Calculations on cubic perovskite cesium calcium fluoride (space group Pm-3m, cubic) with PBEsol yield a lowest optical phonon at the zone centre (negative if imaginary) of 85.08 cm⁻¹, a mean electronic relative permittivity of 2.409, a long-wavelength refractive index (mean over directions) of 1.552 and a birefringence (extraordinary less ordinary index) of 0.000.
Calculations on N5W3Zr2 (space group R-3m, rhombohedral) with MACE-MPA-0 (machine-learned potential) yield a lowest optical phonon at the zone centre (negative if imaginary) of 51.74 cm⁻¹.
With PBEsol, we obtain for a sheet of CdI2 (+1.5% biaxial strain in its plane) a lowest optical phonon at the zone centre (negative if imaginary) of 50.83 cm⁻¹.
Calculations on LaZn2 (space group P6/mmm) (+2.25% shear strain between [1-100] and [0001]) with PBEsol yield a lowest optical phonon at the zone centre (negative if imaginary) of 119.3 cm⁻¹.
With MACE-MPA-0 (machine-learned potential), we obtain for FeRuTe4 (space group P2/m, monoclinic) (-1% uniaxial strain along [010]) a lowest optical phonon at the zone centre (negative if imaginary) of 90.97 cm⁻¹.
With PET-OMAD-S (machine-learned potential), we obtain for H3KNb (space group Pm-3m, cubic) (+2% biaxial strain in the (111) plane) a lowest optical phonon at the zone centre (negative if imaginary) of 99.30 cm⁻¹.
With PBEsol, we obtain for wurtzite GaSb (space group P63mc) (-0.5% uniaxial strain along [11-20]) a lowest optical phonon at the zone centre (negative if imaginary) of 37.30 cm⁻¹.
With LDA, we obtain for AsGa2Sb (space group P3m1, trigonal) a lowest optical phonon at the zone centre (negative if imaginary) of 47.05 cm⁻¹.
Calculations on NaYF4 (space group R-3m) with PBE (remark: doubtful) yield a lowest optical phonon at the zone centre (negative if imaginary) of 122.8 cm⁻¹.
Calculations on Ba2NbZrO6 (space group P4/mmm) with MACE-MPA-0 (machine-learned potential) yield a lowest optical phonon at the zone centre (negative if imaginary) of 72.60 cm⁻¹.
With PET-OMat-S (machine-learned potential), we obtain for In2MnO4 (space group Fd-3m, cubic) (+0.75% biaxial strain in the (001) plane) a lowest optical phonon at the zone centre (negative if imaginary) of 76.84 cm⁻¹.
Calculations on BeCdNCl (space group P3m1) (at 10 GPa) with PET-OMAD-S (machine-learned potential) yield a lowest optical phonon at the zone centre (negative if imaginary) of 97.79 cm⁻¹.